DFT results

crystal	symmetry	case	method	remark	result
hydroxylated α-cristobalite SiO2(101) with 4.9 single silanols per nm²	-	etch step (*O)3Si(OH) + HF(g) + NH3(g) → (*O)2SiF(OH) + *OH + NH3(g) (HF breaking the Si-O back bond, with NH3 as the proton's relay), surface area of 1.63 nm² per cell	RPBE//r2SCAN+rVV10	r2SCAN+rVV10 missed its lab check on barriers; a barrierless path may exist; a higher saddle may lie on the way; other bonds change too; the saddle covers only a later part of the step	activation energy E_a, referenced to the adsorbed state 1.42 eV
HfO2	Pca21	La on Hf's site next to La on Hf's site, charge -1, spin 1/2, about C1 symmetry, nucleus: O with 2 Hf at 1.99 to 2.13 Å, 1 O at 2.25 Å and 1 La at 2.58 Å, 2.25 Å from the atom with the most spin	DD-PBE0 on HSE06 geometries	this charge is never the stable one; the defect's images may have set the spin's place; the electron may be partly the host's own	a_iso(¹⁷O) -45.3 MHz; electron–nuclear dipolar coupling constant T for ¹⁷O (A∥ = A_iso + 2T) -67.8 MHz; C_Q(¹⁷O) -7.14 MHz; site spin magnetisation (Voronoi-cell integration) 0.422 electrons
Si(100)-(2×1), with one Cl on each dimer atom	-	C atom (in C13H17HfO; bonded to 3 H and O) of reacted Hf(MeCp)2Me(OMe) (split into C13H17ClHfO (with Cl from the slab, with no bond to the surface) and CH3 (on Si)), coverage 0.42 per nm²	r2SCAN on r2SCAN+rVV10 geometries	other products may be lower	Bader atomic charge q(C) in the electronic ground state 0.62 e; Bader charge of C with the core hole (hole charge included) -0.53 e; change in adsorbate Bader electron population from the ground state to the core-hole state (overestimates electron transfer) 0.08